## polar Pca2₁ phase of ZrO2 with 3.12 cat.% Ba and compensating vacancies on 1.56% of O sites, ε_biax = -3%, (001) film, one Zr31BaO63 SQS, monodomain, axes: 1 long, 3 along P (P = 0 in fluorite)
GGA-PBEsol results
remark: not checked against measurements
stiffness matrix element C11: 425 GPa
stiffness matrix element C22: 335 GPa
stiffness matrix element C33: 374 GPa
stiffness matrix element C23: 140 GPa
stiffness matrix element C13: 136 GPa
stiffness matrix element C12: 196 GPa

## wurtzite AlN co-doped with Ca (25% of cation sites) and Zr (25% of cation sites), fully relaxed, single Al24Ca12Zr12N48 SQS, single domain
r²SCAN results
remark: not checked against measurements
stiffness matrix element C11: 220 GPa
stiffness matrix element C12: 126 GPa
stiffness matrix element C13: 103 GPa
stiffness matrix element C33: 145 GPa
stiffness matrix element C44: 75 GPa

## wurtzite AlN co-doped with Zn (25% of cation sites) and Sn (25% of cation sites), fully relaxed, single Al24Zn12Sn12N48 SQS, single domain
r²SCAN results
remark: not checked against measurements
stiffness matrix element C11: 306 GPa
stiffness matrix element C12: 121 GPa
stiffness matrix element C13: 97 GPa
stiffness matrix element C33: 316 GPa
stiffness matrix element C44: 83 GPa

## wurtzite GaN co-doped with Mg (16.7% of cation sites) and Nb (8.33% of cation sites), fully relaxed, single Ga36Mg8Nb4N48 SQS, single domain
r2SCAN+rVV10 results
remark: not checked against measurements
stiffness matrix element C11: 307 GPa
stiffness matrix element C12: 129 GPa
stiffness matrix element C13: 103 GPa
stiffness matrix element C33: 310 GPa
stiffness matrix element C44: 82 GPa

## polar orthorhombic ZrO2 with Ce substituting for 6.25% of the cations, ε_biax = +2%, (001) film, one Zr30Ce2O64 SQS, monodomain, axes: 1 long, 3 along P (P = 0 in fluorite)
LDA results
remark: not checked against measurements
stiffness matrix element C11: 302 GPa
stiffness matrix element C22: 365 GPa
stiffness matrix element C33: 332 GPa
stiffness matrix element C23: 117 GPa
stiffness matrix element C13: 97 GPa
stiffness matrix element C12: 107 GPa

## Pca2_1 Hf0.5Zr0.5O2:(Al,Si) with 12.5% Al and 6.25% Si on the cation sublattice and 3.12% charge-compensating V_O on the O sublattice, at zero stress, single quasirandom Hf13Zr13Al4Si2O62 supercell without domain walls, tensor axes: 1 long axis, 3 along P (P = 0 in fluorite)
r2SCAN+rVV10 results
remark: not checked against measurements; the polar phase is strongly distorted
stiffness matrix element C11: 212 GPa
stiffness matrix element C22: 334 GPa
stiffness matrix element C33: 339 GPa
stiffness matrix element C23: 117 GPa
stiffness matrix element C13: 63 GPa
stiffness matrix element C12: 91 GPa

## polar Pca2₁ phase of ZrO2 with 9.38 cat.% Co and compensating vacancies on 4.69% of O sites, at zero stress, single quasirandom Zr29Co3O61 supercell without domain walls, tensor axes: 1 long axis, 3 along P (P = 0 in fluorite)
HSE06 results
remark: not checked against measurements
stiffness matrix element C11: 315 GPa
stiffness matrix element C22: 359 GPa
stiffness matrix element C33: 364 GPa
stiffness matrix element C23: 135 GPa
stiffness matrix element C13: 110 GPa
stiffness matrix element C12: 131 GPa

## wurtzite GaN co-doped with Ca (8.33% of cation sites) and Sn (8.33% of cation sites), fully relaxed, single Ga40Ca4Sn4N48 SQS, single domain
r2SCAN+rVV10 results
remark: not checked against measurements
stiffness matrix element C11: 307 GPa
stiffness matrix element C12: 127 GPa
stiffness matrix element C13: 103 GPa
stiffness matrix element C33: 318 GPa
stiffness matrix element C44: 80 GPa

## polar Pca2₁ phase of Hf0.5Zr0.5O2 with 6.25 cat.% Mg and compensating vacancies on 3.12% of O sites, ε_biax = 0%, (001) film, one Hf15Zr15Mg2O62 SQS, monodomain, axes: 1 long, 3 along P (P = 0 in fluorite)
LDA results
remark: not checked against measurements
stiffness matrix element C11: 353 GPa
stiffness matrix element C22: 390 GPa
stiffness matrix element C33: 394 GPa
stiffness matrix element C23: 138 GPa
stiffness matrix element C13: 118 GPa
stiffness matrix element C12: 152 GPa

## cation-deficient wurtzite AlN with 2.08% of cation sites vacant to compensate Si on 6.25% of cation sites, (0001) film, -1% biaxial strain, one Al44Si3N48 SQS, single-domain
r²SCAN results
remark: not checked against measurements
stiffness matrix element C11: 415 GPa
stiffness matrix element C12: 148 GPa
stiffness matrix element C13: 103 GPa
stiffness matrix element C33: 402 GPa
stiffness matrix element C44: 116 GPa

## polar orthorhombic (Pca21) ZrO2 with La on 3.12% of the cation sites, Al on 3.12% of the cation sites and compensating vacancies on 1.56% of the O sites, stress-free, one quasi-random Zr30LaAlO63 cell, single domain, axis 1 the long one and 3 along the polarization as counted from fluorite
r²SCAN results
remark: not checked against measurements
stiffness matrix element C11: 336 GPa
stiffness matrix element C22: 341 GPa
stiffness matrix element C33: 341 GPa
stiffness matrix element C23: 109 GPa
stiffness matrix element C13: 96 GPa
stiffness matrix element C12: 125 GPa

## polar Pca2₁ phase of Hf0.5Zr0.5O2 with 3.12 cat.% Ca and compensating vacancies on 1.56% of O sites, ε_biax = -2%, (111) film, one Zr16Hf15CaO63 SQS, monodomain, axes: 1 long, 3 along P (P = 0 in fluorite)
GGA-PBEsol results
remark: not checked against measurements
stiffness matrix element C11: 403 GPa
stiffness matrix element C22: 387 GPa
stiffness matrix element C33: 375 GPa
stiffness matrix element C23: 135 GPa
stiffness matrix element C13: 138 GPa
stiffness matrix element C12: 171 GPa

## polar Pca2₁ phase of HfO2 with 3.12 cat.% Mg and compensating vacancies on 1.56% of O sites, ε_biax = +1%, (001) film, one Hf31MgO63 SQS, monodomain, axes: 1 long, 3 along P (P = 0 in fluorite)
r2SCAN+rVV10 results
remark: not checked against measurements
stiffness matrix element C11: 341 GPa
stiffness matrix element C22: 392 GPa
stiffness matrix element C33: 385 GPa
stiffness matrix element C23: 121 GPa
stiffness matrix element C13: 97 GPa
stiffness matrix element C12: 119 GPa

## Y-doped polar orthorhombic (Pca2_1) HfO2 with Y on 6.25% of cation sites, compensating vacancies on 1.56% and uncompensated vacancies on 3.12% of the O sites, at zero stress, single quasirandom Hf30Y2O61 supercell without domain walls, tensor axes: 1 long axis, 3 along P (P = 0 in fluorite)
r²SCAN results
remark: not checked against measurements; an electronic state is unsure
stiffness matrix element C11: 360 GPa
stiffness matrix element C22: 380 GPa
stiffness matrix element C33: 368 GPa
stiffness matrix element C23: 125 GPa
stiffness matrix element C13: 110 GPa
stiffness matrix element C12: 144 GPa

## cation-deficient wurtzite Al0.67Sc0.33N with 2.08% of cation sites vacant to compensate Ge on 6.25% of cation sites, fully relaxed, single Al28Sc16Ge3N48 SQS, single domain
GGA-PBEsol results
remark: not checked against measurements
stiffness matrix element C11: 278 GPa
stiffness matrix element C12: 138 GPa
stiffness matrix element C13: 120 GPa
stiffness matrix element C33: 179 GPa
stiffness matrix element C44: 90 GPa

## wurtzite GaN co-doped with Ca (25% of cation sites) and Zr (25% of cation sites), fully relaxed, single Ga24Ca12Zr12N48 SQS, single domain
HSE06 results
remark: not checked against measurements
stiffness matrix element C11: 214 GPa
stiffness matrix element C12: 120 GPa
stiffness matrix element C13: 106 GPa
stiffness matrix element C33: 154 GPa
stiffness matrix element C44: 65 GPa

## wurtzite GaN with In on 4.17% of the cation sites, stress-free, one quasi-random Ga46In2N48 cell, single domain
LDA results
remark: not checked against measurements
stiffness matrix element C11: 358 GPa
stiffness matrix element C12: 137 GPa
stiffness matrix element C13: 101 GPa
stiffness matrix element C33: 399 GPa
stiffness matrix element C44: 93 GPa

## polar Pca2₁ phase of Hf0.5Zr0.5O2 with 6.25 cat.% La and compensating vacancies on 1.56% of O sites, ε_biax = +3%, (111) film, one Hf15Zr15La2O63 SQS, monodomain, axes: 1 long, 3 along P (P = 0 in fluorite)
LDA results
remark: not checked against measurements
stiffness matrix element C11: 270 GPa
stiffness matrix element C22: 334 GPa
stiffness matrix element C33: 344 GPa
stiffness matrix element C23: 102 GPa
stiffness matrix element C13: 77 GPa
stiffness matrix element C12: 86 GPa

## polar HfO2 (Pca2_1, No. 29) with 12.5% Al occupancy of the cation positions, the dopants grouped on adjoining sites and 3.12% of the O positions left empty to compensate, zero stress, Hf28Al4O62 supercell, single domain, axis 1 ∥ long axis, axis 3 ∥ P (fluorite reference)
HSE06 results
remark: not checked against measurements
stiffness matrix element C11: 289 GPa
stiffness matrix element C22: 377 GPa
stiffness matrix element C33: 369 GPa
stiffness matrix element C23: 122 GPa
stiffness matrix element C13: 75 GPa
stiffness matrix element C12: 121 GPa

## polar orthorhombic ZrO2 (space group Pca2₁), biaxially strained (-1%) (001) film, monodomain state, direction 1 the long axis and direction 3 the polar axis, with P measured from fluorite
r²SCAN results
remark: not checked against measurements
stiffness matrix element C11: 402 GPa
stiffness matrix element C22: 395 GPa
stiffness matrix element C33: 396 GPa
stiffness matrix element C23: 137 GPa
stiffness matrix element C13: 120 GPa
stiffness matrix element C12: 166 GPa

## polar Pca2₁ phase of Hf0.5Zr0.5O2 with 3.12 cat.% Sr and compensating vacancies on 1.56% of O sites, ε_biax = -1%, (111) film, one Zr16Hf15SrO63 SQS, monodomain, axes: 1 long, 3 along P (P = 0 in fluorite)
LDA results
remark: not checked against measurements
stiffness matrix element C11: 414 GPa
stiffness matrix element C22: 385 GPa
stiffness matrix element C33: 369 GPa
stiffness matrix element C23: 131 GPa
stiffness matrix element C13: 139 GPa
stiffness matrix element C12: 172 GPa

## wurtzite AlN with Lu on 33.3% of the cation sites, (0001) film at -2% biaxial strain, one quasi-random Al32Lu16N48 cell, single domain
LDA results
remark: not checked against measurements
stiffness matrix element C11: 295 GPa
stiffness matrix element C12: 155 GPa
stiffness matrix element C13: 138 GPa
stiffness matrix element C33: 261 GPa
stiffness matrix element C44: 71 GPa

## wurtzite GaN co-doped with Mg (8.33% of cation sites) and Hf (8.33% of cation sites), fully relaxed, single Ga40Mg4Hf4N48 SQS, single domain
HSE06 results
remark: not checked against measurements
stiffness matrix element C11: 327 GPa
stiffness matrix element C12: 133 GPa
stiffness matrix element C13: 105 GPa
stiffness matrix element C33: 321 GPa
stiffness matrix element C44: 90 GPa

## polar orthorhombic Hf0.5Zr0.5O2 with Ge substituting for 9.38% of the cations, at zero stress, single quasirandom Zr15Hf14Ge3O64 supercell without domain walls, tensor axes: 1 long axis, 3 along P (P = 0 in fluorite)
r2SCAN+rVV10 results
remark: not checked against measurements
stiffness matrix element C11: 291 GPa
stiffness matrix element C22: 387 GPa
stiffness matrix element C33: 392 GPa
stiffness matrix element C23: 139 GPa
stiffness matrix element C13: 91 GPa
stiffness matrix element C12: 119 GPa

## polar Pca2₁ phase of Hf0.5Zr0.5O2 with 6.25 cat.% Sc and compensating vacancies on 1.56% of O sites, ε_biax = -2%, (001) film, one Hf15Zr15Sc2O63 SQS, monodomain, axes: 1 long, 3 along P (P = 0 in fluorite)
LDA results
remark: not checked against measurements
stiffness matrix element C11: 450 GPa
stiffness matrix element C22: 406 GPa
stiffness matrix element C33: 428 GPa
stiffness matrix element C23: 159 GPa
stiffness matrix element C13: 154 GPa
stiffness matrix element C12: 214 GPa

## polar orthorhombic (Pca21) Hf0.5Zr0.5O2 with Ti on 6.25% of the cation sites, (001) film at 0% biaxial strain, one quasi-random Hf15Zr15Ti2O64 cell, single domain, axis 1 the long one and 3 along the polarization as counted from fluorite
r²SCAN results
remark: not checked against measurements
stiffness matrix element C11: 294 GPa
stiffness matrix element C22: 381 GPa
stiffness matrix element C33: 377 GPa
stiffness matrix element C23: 113 GPa
stiffness matrix element C13: 70 GPa
stiffness matrix element C12: 102 GPa

## polar Pca2₁ phase of HfO2 with 6.25 cat.% Eu and compensating vacancies on 1.56% of O sites, at zero stress, single quasirandom Hf30Eu2O63 supercell without domain walls, tensor axes: 1 long axis, 3 along P (P = 0 in fluorite)
LDA results
remark: not checked against measurements
stiffness matrix element C11: 402 GPa
stiffness matrix element C22: 393 GPa
stiffness matrix element C33: 383 GPa
stiffness matrix element C23: 134 GPa
stiffness matrix element C13: 132 GPa
stiffness matrix element C12: 164 GPa

## polar Pca2₁ phase of ZrO2 with 6.25 cat.% Y and compensating vacancies on 1.56% of O sites, ε_biax = -1%, (111) film, one Zr30Y2O63 SQS, monodomain, axes: 1 long, 3 along P (P = 0 in fluorite)
GGA-PBEsol results
remark: not checked against measurements
stiffness matrix element C11: 368 GPa
stiffness matrix element C22: 370 GPa
stiffness matrix element C33: 364 GPa
stiffness matrix element C23: 130 GPa
stiffness matrix element C13: 125 GPa
stiffness matrix element C12: 158 GPa

## Al-doped polar orthorhombic (Pca2_1) ZrO2 with Al on 6.25% of cation sites, compensating vacancies on 1.56% and uncompensated vacancies on 1.56% of the O sites, at zero stress, single quasirandom Zr30Al2O62 supercell without domain walls, tensor axes: 1 long axis, 3 along P (P = 0 in fluorite)
GGA-PBEsol results
remark: not checked against measurements
stiffness matrix element C11: 315 GPa
stiffness matrix element C22: 362 GPa
stiffness matrix element C33: 360 GPa
stiffness matrix element C23: 125 GPa
stiffness matrix element C13: 100 GPa
stiffness matrix element C12: 130 GPa

## polar orthorhombic (Pca21) Hf0.5Zr0.5O2 with Gd on 6.25% of the cation sites and compensating vacancies on 1.56% of the O sites, (111) film at -3% biaxial strain, one quasi-random Hf15Zr15Gd2O63 cell, single domain, axis 1 the long one and 3 along the polarization as counted from fluorite
GGA-PBEsol results
remark: not checked against measurements
stiffness matrix element C11: 401 GPa
stiffness matrix element C22: 387 GPa
stiffness matrix element C33: 374 GPa
stiffness matrix element C23: 136 GPa
stiffness matrix element C13: 152 GPa
stiffness matrix element C12: 182 GPa

## Lu,Nb-codoped polar orthorhombic ZrO2 (Pca2₁) with 6.25% Lu and 6.25% Nb on the cation sites, at zero stress, single quasirandom Zr28Lu2Nb2O64 supercell without domain walls, tensor axes: 1 long axis, 3 along P (P = 0 in fluorite)
r2SCAN+rVV10 results
remark: not checked against measurements
stiffness matrix element C11: 364 GPa
stiffness matrix element C22: 380 GPa
stiffness matrix element C33: 368 GPa
stiffness matrix element C23: 123 GPa
stiffness matrix element C13: 106 GPa
stiffness matrix element C12: 140 GPa

## w-GaN:Nd with Nd at 25% of cation sites, fully relaxed, single Ga36Nd12N48 SQS, single domain
r2SCAN+rVV10 results
remark: not checked against measurements
stiffness matrix element C11: 237 GPa
stiffness matrix element C12: 119 GPa
stiffness matrix element C13: 108 GPa
stiffness matrix element C33: 258 GPa
stiffness matrix element C44: 59 GPa